Computed values

formula; space group; case; theory; remark; result
MgNb4O8; F-43m, #216; -; r2SCAN; -; formation enthalpy -2.59 eV/atom
HgAl16Sn7O32; Pm; -; r2SCANh; -; formation enthalpy -2.64 eV/atom
Ba2Pb6La4V5S22; P-1, #2; -; HSE06; -; calculated min. direct gap 0.74 eV
Mo4MnSiB2; I4/mcm; elements: metals; r2SCAN; -; lowest antisite pair formation energy 0.60 eV
LuNi5; P6/mmm, #191; -; r2SCAN; -; "density 10.04 g/cc; energy above the convex hull of competing phases -15 meV per atom; cohesive energy E_c 4.90 eV/atom; density of states at the Fermi energy 0.72 per eV per atom"
NiSc2O4; P4_122, #91; -; r2SCAN+U; -; "density 4.32 g/cc; energy above the convex hull of competing phases 82 meV per atom"
BaLa9Ge2S8; R-3m; -; r2SCAN; -; "shear modulus 41 GPa; E-modulus 104 GPa"
Sc4V6C9; Cm; compare: mixture; LDA; -; "LDA equilibrium volume 10.10 Å³/atom; E_f (LDA) -0.569 eV/atom"
Y2Pd; Pnma; (210) surface; r2SCAN; -; electron work function 3.35 eV
CsHf4Ti2Si10Te2; Amm2, #38; -; r2SCAN+rVV10; -; calculated band-gap energy 0.00 eV
Al3SbI6; Cm; -; r2SCAN+rVV10; -; mean atomic volume 38.0 Å³/atom
ZnBe3Te4; Pmn2_1, #31; H interstitial; the study of a defect in HSE06 (with r2SCAN's lattice and size correction); -; "donor ionisation energy E_C − E_D calculated with HSE06 1.84 eV; HSE06 defect acceptor level above the VBM 0.73 eV; HSE06 ionization energy of the deepest defect level, measured from the nearer band edge 0.73 eV; HSE06 formation energy of H_i⁺ at the VBM (H2 gas reference) 1.45 eV"
MgAl2SiN4; Pmn2_1, #31; H interstitial; r2SCAN; -; net spin moment change of the simulation cell after inserting one hydrogen atom 1 Bohr magnetons
Zr6Ni16Si7; Fm-3m; -; r2SCAN; -; "shear modulus 109 GPa; E-modulus 279 GPa"
Zn4Po3Se; I-42m, #121; -; r2SCAN; -; mean atomic volume 29.2 Å³/atom
Cu23ZnAs7PoS32; Cm; -; HSE06; -; total magnetic moment per atom 0.00 μB per atom
Ce9Cu2O20; I4_1/a, #88; -; r2SCAN+U; the magnetic order is undecided; total magnetic moment per atom 0.00 μB per atom
Sc2Zr2N3; C2/m; (31-1) surface; r2SCAN; -; surface formation energy 1.43 J/m2
VCoSn4; P4/nbm, #125; -; r2SCAN; -; B_0 90 GPa
Cu6Ge4Si6P12S; I-43m, #217; -; HSE06; -; calculated band-gap energy 1.50 eV
tricalcium tungstate (Ca3WO6); P2_1/c, #14; (100)-oriented surface; r2SCAN; perhaps lowered by a distortion; surface formation energy 1.23 J/m2
Ta4SiS2; I4/mcm, #140; (110)-oriented surface; r2SCAN; -; surface formation energy 0.50 J/m2
NaInGeSe4; I-4, #82; -; r2SCAN+rVV10; -; total magnetic moment per atom 0.00 μB per atom
ordered Cs0.5Na0.5Si; I4_1/acd, #142; -; r2SCAN+rVV10; -; "density 2.44 g/cc; energy above the convex hull of competing phases 56 meV per atom; cohesive energy E_c 2.96 eV/atom"